a collision-limit estimate on r2SCAN-D4//PBE0-D3(BJ) predicts that the gas-phase reaction CdF2 → CdF + F (remark: not checked against measurements) has a log10 of an upper bound on the high-pressure rate constant in s⁻¹ (200 °C) of -30.1, a log10 of an upper bound on the high-pressure rate constant in s⁻¹ (300 °C) of -21.9 and a log10 of an upper bound on the high-pressure rate constant in s⁻¹ (400 °C) of -16.1.

a collision-limit estimate on ωB97M(2)//PBE0-D3(BJ) predicts that the gas-phase reaction TiCl3(OtBu) → TiCl2(OtBu) + Cl (remark: not checked against measurements) has a log10 of an upper bound on the high-pressure rate constant in s⁻¹ (200 °C) of -26.1, a log10 of an upper bound on the high-pressure rate constant in s⁻¹ (300 °C) of -18.5 and a log10 of an upper bound on the high-pressure rate constant in s⁻¹ (400 °C) of -13.1.

a collision-limit estimate on PBE0-D3(BJ) gives the gas-phase reaction TaBr → Ta + Br (remark: not checked against measurements; spin-orbit coupling is treated only roughly; a ground state's spin is unsure) a log10 of an upper bound on the high-pressure rate constant in s⁻¹ (200 °C) of -23.5, a log10 of an upper bound on the high-pressure rate constant in s⁻¹ (300 °C) of -16.9 and a log10 of an upper bound on the high-pressure rate constant in s⁻¹ (400 °C) of -12.2.

a collision-limit estimate on r2SCAN-D4//PBE0-D3(BJ) gives the gas-phase reaction ZrPhCl3 → ZrCl3 + Ph (remark: not checked against measurements) a log10 of an upper bound on the high-pressure rate constant in s⁻¹ (200 °C) of -16.2, a log10 of an upper bound on the high-pressure rate constant in s⁻¹ (300 °C) of -10.1 and a log10 of an upper bound on the high-pressure rate constant in s⁻¹ (400 °C) of -5.9.

a collision-limit estimate on ωB97M-V//PBE0-D3(BJ) predicts that the gas-phase reaction SbH2(NHtBu) → SbH2 + NHtBu (remark: not checked against measurements) has a log10 of an upper bound on the high-pressure rate constant in s⁻¹ (200 °C) of -6.4, a log10 of an upper bound on the high-pressure rate constant in s⁻¹ (300 °C) of -2.0 and a log10 of an upper bound on the high-pressure rate constant in s⁻¹ (400 °C) of 1.1.

a collision-limit estimate on ωB97M(2)//PBE0-D3(BJ) predicts that the gas-phase reaction BiCl2(OiPr) → BiCl2 + OiPr (remark: not checked against measurements) has a log10 of an upper bound on the high-pressure rate constant in s⁻¹ (200 °C) of -10.5, a log10 of an upper bound on the high-pressure rate constant in s⁻¹ (300 °C) of -5.2 and a log10 of an upper bound on the high-pressure rate constant in s⁻¹ (400 °C) of -1.5.

a collision-limit estimate on CCSD(T)//PBE0-D3(BJ) gives the gas-phase reaction NBr → N + Br (remark: not checked against measurements) a log10 of an upper bound on the high-pressure rate constant in s⁻¹ (200 °C) of -6.6, a log10 of an upper bound on the high-pressure rate constant in s⁻¹ (300 °C) of -2.9 and a log10 of an upper bound on the high-pressure rate constant in s⁻¹ (400 °C) of -0.2.

a collision-limit estimate on ωB97M(2)//PBE0-D3(BJ) gives the gas-phase reaction BH2F → BH2 + F (remark: not checked against measurements) a log10 of an upper bound on the high-pressure rate constant in s⁻¹ (200 °C) of -60.9, a log10 of an upper bound on the high-pressure rate constant in s⁻¹ (300 °C) of -47.3 and a log10 of an upper bound on the high-pressure rate constant in s⁻¹ (400 °C) of -37.7.

a collision-limit estimate on ωB97M-V//PBE0-D3(BJ) gives the gas-phase reaction SiF(OH)3 → Si(OH)3 + F (remark: not checked against measurements) a log10 of an upper bound on the high-pressure rate constant in s⁻¹ (200 °C) of -58.4, a log10 of an upper bound on the high-pressure rate constant in s⁻¹ (300 °C) of -45.2 and a log10 of an upper bound on the high-pressure rate constant in s⁻¹ (400 °C) of -35.9.

a collision-limit estimate on PBE0-D3(BJ) gives the gas-phase reaction Nb(SiMe3)F4 → NbF4 + SiMe3 (remark: not checked against measurements) a log10 of an upper bound on the high-pressure rate constant in s⁻¹ (200 °C) of -2.0, a log10 of an upper bound on the high-pressure rate constant in s⁻¹ (300 °C) of 1.7 and a log10 of an upper bound on the high-pressure rate constant in s⁻¹ (400 °C) of 4.2.

a collision-limit estimate on r2SCAN-D4//PBE0-D3(BJ) predicts that the gas-phase reaction SiCp(OMe)3 → Si(OMe)3 + Cp (remark: not checked against measurements) has a log10 of an upper bound on the high-pressure rate constant in s⁻¹ (200 °C) of -13.5, a log10 of an upper bound on the high-pressure rate constant in s⁻¹ (300 °C) of -7.7 and a log10 of an upper bound on the high-pressure rate constant in s⁻¹ (400 °C) of -3.6.

a collision-limit estimate on r2SCAN-D4//PBE0-D3(BJ) predicts that the gas-phase reaction InH2(NEt2) → InH2 + NEt2 (remark: not checked against measurements) has a log10 of an upper bound on the high-pressure rate constant in s⁻¹ (200 °C) of -7.8, a log10 of an upper bound on the high-pressure rate constant in s⁻¹ (300 °C) of -3.2 and a log10 of an upper bound on the high-pressure rate constant in s⁻¹ (400 °C) of -0.1.

a collision-limit estimate on ωB97M-V//PBE0-D3(BJ) predicts that the gas-phase reaction AlMe2(NHiPr) → AlMe2 + NHiPr (remark: not checked against measurements) has a log10 of an upper bound on the high-pressure rate constant in s⁻¹ (200 °C) of -28.6, a log10 of an upper bound on the high-pressure rate constant in s⁻¹ (300 °C) of -20.1 and a log10 of an upper bound on the high-pressure rate constant in s⁻¹ (400 °C) of -14.2.

a collision-limit estimate on PBE0-D3(BJ) gives the gas-phase reaction ZnBr → Zn + Br (remark: not checked against measurements) a log10 of an upper bound on the high-pressure rate constant in s⁻¹ (200 °C) of -5.0, a log10 of an upper bound on the high-pressure rate constant in s⁻¹ (300 °C) of -1.7 and a log10 of an upper bound on the high-pressure rate constant in s⁻¹ (400 °C) of 0.6.

a collision-limit estimate on CCSD(T)//PBE0-D3(BJ) gives the gas-phase reaction In(allyl)Cl2 → InCl2 + allyl (remark: not checked against measurements; the program warned about an electronic state) a log10 of an upper bound on the high-pressure rate constant in s⁻¹ (200 °C) of -3.8, a log10 of an upper bound on the high-pressure rate constant in s⁻¹ (300 °C) of 0.1 and a log10 of an upper bound on the high-pressure rate constant in s⁻¹ (400 °C) of 2.8.

a collision-limit estimate on r2SCAN-D4//PBE0-D3(BJ) gives the gas-phase reaction ZnMe(OMe) → ZnMe + OMe (remark: not checked against measurements) a log10 of an upper bound on the high-pressure rate constant in s⁻¹ (200 °C) of -20.1, a log10 of an upper bound on the high-pressure rate constant in s⁻¹ (300 °C) of -13.5 and a log10 of an upper bound on the high-pressure rate constant in s⁻¹ (400 °C) of -8.9.

a collision-limit estimate on ωB97M-V//PBE0-D3(BJ) predicts that the gas-phase reaction SiMeF3 → SiMeF2 + F (remark: not checked against measurements) has a log10 of an upper bound on the high-pressure rate constant in s⁻¹ (200 °C) of -57.7, a log10 of an upper bound on the high-pressure rate constant in s⁻¹ (300 °C) of -44.5 and a log10 of an upper bound on the high-pressure rate constant in s⁻¹ (400 °C) of -35.2.

a collision-limit estimate on CCSD(T)//PBE0-D3(BJ) gives the gas-phase reaction TiCl3(Me-amd) → TiCl3 + Me-amd (Me-amd: N,N'-dimethylacetamidinato) (remark: not checked against measurements; the program warned about an electronic state) a log10 of an upper bound on the high-pressure rate constant in s⁻¹ (200 °C) of -23.0, a log10 of an upper bound on the high-pressure rate constant in s⁻¹ (300 °C) of -15.6 and a log10 of an upper bound on the high-pressure rate constant in s⁻¹ (400 °C) of -10.5.

a collision-limit estimate on ωB97M(2)//PBE0-D3(BJ) gives the gas-phase reaction As(SiMe3)3 → As(SiMe3)2 + SiMe3 (remark: not checked against measurements) a log10 of an upper bound on the high-pressure rate constant in s⁻¹ (200 °C) of -13.7, a log10 of an upper bound on the high-pressure rate constant in s⁻¹ (300 °C) of -7.7 and a log10 of an upper bound on the high-pressure rate constant in s⁻¹ (400 °C) of -3.5.

a collision-limit estimate on r2SCAN-D4//PBE0-D3(BJ) gives the gas-phase reaction SiF3(OiPr) → SiF2(OiPr) + F (remark: not checked against measurements) a log10 of an upper bound on the high-pressure rate constant in s⁻¹ (200 °C) of -55.7, a log10 of an upper bound on the high-pressure rate constant in s⁻¹ (300 °C) of -42.9 and a log10 of an upper bound on the high-pressure rate constant in s⁻¹ (400 °C) of -33.9.

a collision-limit estimate on CCSD(T)//PBE0-D3(BJ) gives the gas-phase reaction CoCp(CO)(N2) → CoCp(N2) + CO (remark: not checked against measurements; a ground state's spin is unsure; a large T1 diagnostic) a log10 of an upper bound on the high-pressure rate constant in s⁻¹ (200 °C) of 1.0, a log10 of an upper bound on the high-pressure rate constant in s⁻¹ (300 °C) of 4.1 and a log10 of an upper bound on the high-pressure rate constant in s⁻¹ (400 °C) of 6.2.

a collision-limit estimate on ωB97M-V//PBE0-D3(BJ) gives the gas-phase reaction S(OiPr)2 → S(OiPr) + OiPr (remark: not checked against measurements) a log10 of an upper bound on the high-pressure rate constant in s⁻¹ (200 °C) of -9.5, a log10 of an upper bound on the high-pressure rate constant in s⁻¹ (300 °C) of -4.3 and a log10 of an upper bound on the high-pressure rate constant in s⁻¹ (400 °C) of -0.6.

a collision-limit estimate on r2SCAN-D4//PBE0-D3(BJ) predicts that the gas-phase reaction AlMe2(NEtMe) → AlMe2 + NEtMe (remark: not checked against measurements) has a log10 of an upper bound on the high-pressure rate constant in s⁻¹ (200 °C) of -20.7, a log10 of an upper bound on the high-pressure rate constant in s⁻¹ (300 °C) of -13.7 and a log10 of an upper bound on the high-pressure rate constant in s⁻¹ (400 °C) of -8.8.

a collision-limit estimate on ωB97M-V//PBE0-D3(BJ) predicts that the gas-phase reaction SeCl(NHtBu) → SeCl + NHtBu (remark: not checked against measurements) has a log10 of an upper bound on the high-pressure rate constant in s⁻¹ (200 °C) of -8.5, a log10 of an upper bound on the high-pressure rate constant in s⁻¹ (300 °C) of -3.8 and a log10 of an upper bound on the high-pressure rate constant in s⁻¹ (400 °C) of -0.4.